compound & case & theory & remark & cobalt-59 electric quadrupole coupling constant eQV_zz/h [MHz] & η$_{EFG}$ \\
\hline
Si & $\mathrm{Co_{i}}$ defect, charge 0, spin 1/2, about D3d symmetry, nucleus: Co with 6 Si at 2.33 Å, part of the defect and with the most spin & HSE06 & not checked against measurements; not HSE06's ground state & 205 & 0.00 \\